At the DFT-r2SCAN level, Sn7S6Te (space group R-3m, #166) (at the lattice parameters of Pb7S6Te) shows a nearest-neighbor distance averaged over all atoms of 3.010 Å and an average of the 6 shortest interatomic distances from the Sn site of 3.028 Å.
According to PET-MAD-S 1.6 (machine-learned potential), Ag2CuIn2 (space group C2/m, #12) ((010) biaxial strain, ε_∥ = +3%, ε_⊥ = 0) has an E_strain of 14.01 meV per atom and a direction-averaged in-plane stress σ_ip (positive for tension) of 3.692 GPa.
At the DFT-PBEsol level, Co2NiCuAl4 (space group Pmm2, #25) shows a cell length a of 2.833 Å, a cell length b of 4.063 Å, a c-axis length of 8.165 Å, a crystallographic density D_x of 6.150 g/cm3 and a nearest-neighbor distance averaged over all atoms of 2.455 Å.
At the PET-OMat-S (machine-learned potential) level, Zn2SeTe (space group R3m, #160) (R3m-ordered, unlike-pair fraction 12%) shows a formation energy of -0.57 eV per atom.
At the DFT-HSE06 level, Ni2Nb2Si3Ge (space group P4mm) (on the lattice of Ni2Mo2Si3Ge) shows a calculated energy gap of 0.00 eV.
At the DFT-PBEsol level, Ag15P4S16Cl3 (space group I-43d, #220) (remark: without LO-TO splitting) shows a highest-frequency Γ mode without LO–TO splitting of 539 cm-1.
At the DFT-PBEsol level, LaAlF6 (space group Fm-3m, #225) shows a calculated energy gap of 6.78 eV.
According to DFT (LDA), Hf2Ni4ZnAl (space group P-3m1) has a formation energy of -0.60 eV per atom.
At the DFT-HSE06 level, hcp Zn (space group P63/mmc) (remark: doubtful: the k-mesh, or the interpolation on it, may be too coarse) shows a DOS within ~0.2 eV of E_F of 0.190 states/eV per atom and a ⟨v_F⟩ of 14.68 10⁵ m/s.
At the DFT-PBEsol level, CoPt7 (space group I4/mmm, #139) (+1.6% biaxial strain parallel to (001)) shows a DOS within ~0.2 eV of E_F of 1.415 states/eV per atom, a spin polarisation near the Fermi level of -24.50 %, a maximum spin magnetic moment on a single atom of 2.037 Bohr magnetons, an E_strain of 7.349 meV per atom and a direction-averaged in-plane stress σ_ip (positive for tension) of 4.929 GPa.
At the DFT-HSE06 level, Sn3CGe2 (space group P-4m2, #115) shows a DOS within ~0.4 eV of E_F of 0.075 states/eV per atom.
At the rev-vdW-DF2 level, Ag9InSn2 (space group P-6m2, #187) ((0001) biaxial strain, ε_∥ = +3%, ε_⊥ = 0) shows a DOS within ~0.4 eV of E_F of 0.323 states/eV per atom.
According to DFT-r2SCAN, HfCrRuAl (space group F-43m, #216) (UUDD spin arrangement) has a total magnetic moment per atom of 0.00 μB/atom.
At the DFT-r2SCAN level, double perovskite Ca2LaNbO6 (-0.5% strain applied along the [001] axis) shows a hole effective mass (harmonic mean over directions) of 3.093 m_e, an E_strain of 0.172 meV per atom and a stress along the uniaxial loading direction (positive for tension) of -0.642 GPa.
At the TM level, Au2TeBr6 (space group R-3, #148) (remark: doubtful: it includes the strain energy of another functional's geometry) shows a formation energy of -0.27 eV per atom.
According to BEEF-vdW, SrCoPdO6 (space group P312, #149) has a DOS within ~0.4 eV of E_F of 0.599 states/eV per atom, a spin polarisation near the Fermi level of -64.69 % and a maximum spin magnetic moment on a single atom of 1.169 Bohr magnetons.
At the DFT-HSE06 level, Ta6FeBi2 (space group P-62m) (remark: without LO-TO splitting) shows a highest-frequency Γ mode without LO–TO splitting of 242 cm-1.
At the DFT-PBEsol level, MgPbSSe (space group P-6m2, #187) (+1.6% biaxial strain parallel to (0001)) shows a cell volume per atom of 23.5 A^3/atom.
According to DFT-r2SCAN, PbGe4 (space group R-3m, #166) (at the lattice parameters of SnGe4) has a calculated energy gap of 0.00 eV.
According to DFT-HSE06, K2NaGeOF5 (space group I4mm, #107) has a calculated energy gap of 5.35 eV.
At the DFT-r2SCAN level, CaRhN (space group P42/mmc, #131) (remark: doubtful) shows a power reflection coefficient at 589 nm of 57.23 %, a 589 nm refractive index of 1.168 and an extinction coefficient κ (λ = 589 nm) of 2.495.
At the DFT-r2SCAN level, FeCo4Pt6Zn (space group Pmm2) (remark: doubtful: it includes the strain energy of another functional's geometry) shows a formation energy of -0.24 eV per atom.
At the DFT-r2SCAN level, lutetium(III) oxide (space group Cmcm, #63) (-2% biaxial strain parallel to (010)) shows a cell length a of 3.110 Å, a cell length b of 10.64 Å, a c-axis length of 7.442 Å, a crystallographic density D_x of 10.73 g/cm3, a nearest-neighbor distance averaged over all atoms of 2.191 Å and a shortest Lu–neighbor distance in the first coordination shell of 2.156 Å. Experimentally, unstrained Lu2O3 (Ia-3) has a density of 9.41 g/cm³.
According to DFT-r2SCAN, Pb8SSe7 (space group P-6m2, #187) has a cell volume per atom of 35.6 A^3/atom.
At the PBEsol+SOC level, Mn2CoSi3 (space group Cmmm, #65) (+4.5% strain applied along the [100] axis) shows a calculated energy gap of 0.00 eV.
According to DFT-r2SCAN, Sc8AlInBi2N4 (space group Imm2) has a DOS within ~0.4 eV of E_F of 0.459 states/eV per atom.
According to DFT-HSE06, Y3Co7Cu2 (space group R-3m) (on the lattice of Y3Co7Pt2) has a total magnetic moment per atom of 0.98 μB/atom.
At the DFT (LDA) level, BaCaNH (space group P63mc, #186) (+2.4% strain along the [0001] axis, no transverse cell relaxation) shows a calculated energy gap of 1.75 eV.
According to mBEEF, Sr2RuRhO6 (space group R-3, #148) has a maximum spin magnetic moment on a single atom of 1.841 Bohr magnetons.
At the MACE-MPA-0 (machine-learned potential) level, Pb3SnS4 (space group Pmn21, #31) shows a cell volume per atom of 27.0 A^3/atom.
According to DFT-r2SCAN, titanite-type CaGe2O5 (space group C2/c, #15) (under 8 GPa pressure) has a calculated direct band gap of 3.877 eV.
At the r²SCAN-L level, HfCoNiSi3 (space group R3m) (+1.5% biaxial strain in the (0001) plane, other dimensions held) shows a DOS within ~0.2 eV of E_F of 0.340 states/eV per atom.